Calculated properties

At the GGA-PBEsol level, interstitial O in a stack of orthorhombic Hf0.5Zr0.5O2 between TiN(111) electrodes (electrode side of interface 1, 2.6 Å from the interface, 6.3×10¹³ /cm²) (remark: one site in one model; only metastable here; not checked against measurements) shows an E_f at the electrode's E_F (O2 molecule reference) of 1.10 eV.
At the r2SCAN molecular dynamics level, the recoil ejection of F from the surface of F-modified W(110) (3.5 F nm⁻² added to the bare surface) (T = 0 K, cell area A = 0.85 nm², E_recoil = 5.498 eV, outward and ⊥ surface, outermost F bound to 2 substrate W atoms, single trajectory) shows a ΔPE at 7.44 fs of 1.03 eV, a ΔPE at 16.12 fs of 2.47 eV, a ΔPE at 24.89 fs of 3.39 eV, a ΔPE at 37.8 fs of 4.11 eV, a ΔPE at 53.1 fs of 4.35 eV and a ΔPE at 67.26 fs of 4.43 eV.
According to rev-vdW-DF2, the band of the symmetric B-H stretch of BH2 bonded to two Ge (one mode per cell) at the reacting site after the step BH3(g) → BH2* + H* (at the two atoms of one dimer (bare Ge and bare Ge)) on clean Si(001)-(2×1) surface (in-plane cell area of 2.4 nm²) (remark: not checked against measurements; the product may have lower forms) has an infrared intensity I_⊥ (per cell, field perpendicular to the surface plane) of 16 km/mol.
At the optB88-vdW//rev-vdW-DF2 level, the dissociation step *CH3CH(CH3)NCHCO → *CH3CH(CH3)NCH + *CO on the (111) facet of Ni (remark: not checked against measurements) shows a reaction energy for separately adsorbed reactants and products of -0.87 eV.
According to dielectric-dependent range-separated hybrid r2SCAN, H_ad–Pt_Mo complex, free-standing 2H-phase MoS2 single layer (remark: such values missed their lab check) has a trap level E_t − E_v (0/1-) of 1.88 eV, a trap depth E_c − E_t (0/1-) of 0.87 eV and an ε(0/-1) vs. vacuum of -4.78 eV.
At the PBE0-D3(BJ) on r2SCAN+rVV10 geometries level, the reaction B-O + HCl → B-Cl + H-O of one molecule with one B-O bond in borophosphosilicate glass with three B and two P to 14 Si (modelled as Si28B6P4O75) (at the bond with the lowest transition state found) (remark: barely checked against measurements; the glass is a bond-switching model; probably about 0.2 eV too low, to judge by coupled cluster on molecules; the attacked bond doesn't fully break) shows an activation energy E_a from the lowest-energy pre-reaction state at the bond of 0.98 eV.
According to r²SCAN, the tetragonal (P42/nmc) phase of Hf0.5Zr0.5O2 doped with Ga on 6.25% of cation sites, with 1.56% of the O sites vacant for charge compensation (lattice-matched to the polar phase's (001) plane under -2% biaxial strain, own minimum-energy orientation, cation disorder from a single Hf15Zr15Ga2O63 SQS) (remark: the same calculation in r2SCAN+rVV10 missed its lab check; the tetragonal cell is distorted, and is tetragonal only on average) has an orientationally averaged static dielectric constant, clamped cell of 34.4, an out-of-plane static dielectric constant at fixed strain, with the fourfold axis along the film normal of 19.0, a smallest eigenvalue of the static ε_r tensor at zero strain change of 19.0, an intermediate principal value of the clamped static dielectric tensor of 35.2 and an ε_max^S (static, largest principal value) of 48.9.
According to LAK ΔSCF on r2SCAN geometries, an O atom (neighbours Ga at 1.88 Å (which has 5 O), In at 2.15 Å (5 O), In at 2.16 Å (5 O), In at 2.33 Å (7 O)) in a-InGaO (In:Ga = 1:1) (pristine, quenched model 1) (remark: not checked against measurements; a learned potential made the glass) has a ΔE_B(O 1s) with respect to the pristine-film O average of -0.13 eV.
At the rev-vdW-DF2//r2SCAN+rVV10 level, the reaction HfCl4 → HfCl3* + Cl* (opening one of the surface's Si-O bonds) on a-SiO2 surface covered with fluorine at 4.1 atoms/nm² (A = 1.45 nm² per cell) (remark: not checked against measurements; one patch of a glass that a learned potential made; the slab has a lower form) shows a reaction energy to the adsorbed products, relative to the separated reactants of -0.48 eV.
According to r2SCAN+rVV10, an unsupported (010) nanosheet comprising 6 cationic layers of orthorhombic Pca21-ZrO2 (ε_biaxial = -1.5%, bare slab, polar axis ∥ [001]) (remark: not checked against measurements) has an interlayer separation Δz between cation planes 1 and 2 (plane 1 at the surface, two-face average) of 2.322 Å, an interlayer separation Δz between cation planes 2 and 3 (plane 1 at the surface, two-face average) of 2.738 Å and an interlayer separation Δz between cation planes 3 and 4 (plane 1 at the surface, two-face average) of 2.376 Å.
According to ωB97M-V//ωB97X-D3(BJ), gaseous SnMe3(NCO) (name: (isocyanato)trimethyltin) has a cation relaxation energy (E_relaxed − E_neutral geometry) of -0.61 eV.
According to r²SCAN, thin melt-quenched Al cap on face-centered cubic Cu(100) (layer areal density 26 atoms/nm², average of 2 samples, 102 Å² in-plane cell) (remark: not checked against measurements; a learned potential made the layer; so thin a layer can crystallize, which makes the result depend on the cell) has a share of surface-reflected electrons that conserve k∥ of 0.69 and an electron interband reflection coefficient of 0.00.
At the r²SCAN level, an In atom (bonded to 5 O; 3.87 Å from the defect) at an O vacancy (charge 0; the missing O was bonded to 3 In and 1 Zn; nearest metals In at 1.9 Å, In at 2.0 Å, In at 2.4 Å, Zn at 2.7 Å and Ga at 3.6 Å) in In-Ga-Zn oxide (amorphous, 4:1:1 metal atomic ratio) (remark: not checked against measurements; a learned potential made the glass; it may ionize in a larger cell; with the core hole its sign may differ) shows an In 1s binding energy shift in the initial-state approximation, relative to the In mean in the pristine film of 0.01 eV and an initial-state chemical shift of the In 1s XPS binding energy from the same atom's defect-free value of -0.09 eV.
At the r2SCAN+rVV10 level, a Si atom (bonded to 3 H and N) of intact adsorbed SiH3(NMe2) on Ru(0001), with a quarter layer of O in hcp hollows (2×2) (coverage 0.99 per nm²) (remark: at best metastable, as a reacted form is lower) shows a distance from Si to its nearest bonded H neighbour of 1.47 Å, a d_max(Si–H) of 1.49 Å, a bond length d(Si-N) of 1.80 Å and a vertical distance above the highest heavy atom of the adsorbate-free surface of 2.0 Å.
At the a collision-limit estimate on PBE0-D3(BJ) level, the gas-phase reaction Cu(nacnac) → Cu + nacnac (nacnac: N,N'-dimethyl-2,4-pentanediiminato) (remark: not checked against measurements) shows a log10 of an upper bound on the high-pressure rate constant in s⁻¹ at 200 °C of -18.4, a log10 of an upper bound on the high-pressure rate constant in s⁻¹ at 300 °C of -12.1 and a log10 of an upper bound on the high-pressure rate constant in s⁻¹ at 400 °C of -7.6.
According to ωB97M-V//ωB97X-D3(BJ), the gas-phase dissociative electron attachment e⁻ + InCl(NMe3) → In(NMe3)⁻ + Cl (remark: not checked against measurements) has a thermochemical reaction threshold ΔE(0 K) of 4.66 eV.
At the HSE level, the Al-O pair (Al_Ga–O_i) in InGaZnO4 (IGZO) (P2/m) (Ga and Zn ordered in rows, charge +1, spin 1/2, about Cs symmetry, nucleus: O with 1 Zn at 2.00 Å and 3 In at 2.15 to 2.18 Å, 3.77 Å from the atom with the most spin, mean of 2 alike) shows a net p-electron spin within the atom's projector augmented-wave sphere of 0.025 electrons.
At the detailed balance with unit sticking on RPBE//rev-vdW-DF2 level, BHCl2(ads) on Co(0001) (remark: the same calculation in rev-vdW-DF2 missed its lab check on binding energies) shows a log10 of the desorption rate constant in s⁻¹ at 200 °C of 11.5, a log10 of the desorption rate constant in s⁻¹ at 300 °C of 12.4 and a log10 of the desorption rate constant in s⁻¹ at 400 °C of 13.0.
According to B2GP-PLYP-D3(BJ)//ωB97X-D3(BJ), the gas-phase dissociative electron attachment e⁻ + MoCl(PMe3)2 → Mo(PMe3)2 + Cl⁻ (remark: not checked against measurements) has a thermochemical reaction threshold ΔE(0 K) of 1.55 eV.
According to rev-vdW-DF2, AlH2(CH3) on the γ-TiAl(110) surface terminated by Al has a shortest bond between an Al atom of the adsorbate and an Al atom of the surface of 2.56 Å, a shortest interfacial Al–Ti bond, adsorbate Al to surface Ti of 2.77 Å, a shortest interfacial H–Al bond, adsorbate H to surface Al of 1.71 Å, a shortest interfacial H–Ti bond, adsorbate H to surface Ti of 1.88 Å, an Al–C bond distance in the adsorbate of 1.97 Å and a C–H bond distance in the adsorbate of 1.10 Å.
At the PBE0-D3(BJ) level, gaseous Ru(CO)4(NCMe) (NCMe: acetonitrile) shows a minimum Ru-C distance from the central atom to a ligand of 1.874 Å, a maximum centre–ligand Ru–C bond distance of 1.940 Å, a d(Ru-N), centre to ligand of 2.074 Å, an IAO charge on the central Ru of 0.54 e and a QTAIM charge on the central Ru of 0.78 e.
According to rev-vdW-DF2, Ni in place of one Si atom 4.5 Å below the Si-terminated IrSi(011) surface (axes b < a < c) has a z(Ni) − z(top atoms of clean surface) of -4.52 Å, a deviation of the nickel atom from the regular lattice position of 0.26 Å, a distance from the nickel atom to its nearest silicon neighbor of 2.43 Å, a distance from the nickel atom to its nearest iridium neighbor of 2.50 Å, a Ni Bader charge of 0.04 e and a maximum host-atom displacement Δr_max of 0.32 Å.
According to RPBE on rescaled rev-vdW-DF2 geometries, a substitutional Ga atom in the top layer of Pd(111) (remark: the same calculation in rev-vdW-DF2 missed its lab check on pure metals) has a Ga-on-Pd defect formation energy E_f (chemical potentials: gas-phase GaH3 − 3/2 H2 for Ga, elemental solid for Pd) of -3.26 eV and a segregation energy ΔE_seg referenced to a like site 4.5 Å beneath the surface (negative values favour this site) of -0.04 eV.
According to harmonic transition-state theory on rev-vdW-DF2, SiBr2CH3* → CH3* + SiBr2* on Si-terminated Mo3Si(110) (remark: this method missed its lab check on barriers) has a 200 °C forward rate constant, log10(k/s⁻¹) of -0.6, a 300 °C forward rate constant, log10(k/s⁻¹) of 1.7, a 400 °C forward rate constant, log10(k/s⁻¹) of 3.3 and a log10 of the reverse rate coefficient in s⁻¹ per surface site at 300 °C, for unit coverages of the reacting species of 4.5.
At the RPBE level, C at the coincidence boundary between Ru (0001) and 3C-SiC (111) terminated by Si (1 solute per 0.76 nm², 4:3 surface unit cell match, twist angle 30°, SiC strain 1.4% and 1.4%) (remark: the same calculation in r2SCAN missed its lab check; an idealized interface, with no sites tried inside the SiC) shows a change in Griffith work of interfacial separation per solute atom (Rice-Wang, negative if embrittling), solute on the ruthenium fracture surface of -0.97 eV.
At the TASK on r2SCAN geometries level, 4H-SiC (space group P6₃mc) in which B replaces 2.08% of the Si atoms (1.0×10²¹ cm⁻³) (neutral dopant in a periodic supercell, hexagonal site with 4 C neighbors, undoped r2SCAN lattice parameters, 3m site symmetry, without SOC) (remark: the same calculation in HSE06 missed its lab check; another form is close in energy, and other methods may prefer it) shows a calculated E_g(charged) − E_g(neutral) for the undoped host with as many holes in jellium of 0.027 eV, a Drude effective mass of the pure host with as many valence-band holes on a homogeneous negative background of 1.02 m0 and an unscreened ħω_p (undoped host, same hole concentration in jellium) of 1.16 eV.
At the ωB97X-D3(BJ) level, gaseous OsOCl⁺ (triplet, cation of: chlorooxoosmium) (remark: a ground state's spin is unsure) shows a vibrational zero-point energy of 0.110 eV.
According to LDA, wurtzite GaN with B on 4.17% of the cation sites ((0001) film at -1% biaxial strain, one quasi-random Ga46B2N48 cell) (remark: not checked against measurements) has a kt2 (electromechanical coupling) of 1.0 %.
According to rev-vdW-DF2, CH3CH2NHCH3(ads) on Rh(111) (remark: this method missed its lab check) has an adsorption energy (negative values indicate binding) of -1.43 eV and an energy of formation from CH4(g), NH3(g) and H2(g) of 1.01 eV.
At the HSE level, B2 rhodium aluminide (Pm-3m) (remark: not checked against measurements) shows a ρλ at constant λ of 18.6 ×10⁻¹⁶ Ω m².
According to harmonic free energies on RPBE//rev-vdW-DF2, a layer of adsorbed H atoms on Si/Ti-terminated C54 TiSi2(131) (lattice parameters a < b < c) (in-plane cell area 1.11 nm²) (remark: not checked against measurements; rough, and ignores reactions) has an equilibrium surface density of the adlayer, 200 °C, 10 Pa H2 of 0.0 per nm², an equilibrium surface density of the adlayer, 300 °C, 10 Pa H2 of 0.0 per nm² and an equilibrium surface density of the adlayer, 400 °C, 10 Pa H2 of 0.0 per nm².
At the HSE level, substitutional Al on the In site near the amorphous Al2O3/bixbyite In2O3(001) interface (in bixbyite In2O3, 6.6 Å from interface 1) (remark: one site in one model; this method missed its lab check) shows a position of the +2/0 defect level above the bixbyite In2O3 valence band maximum of 1.02 eV.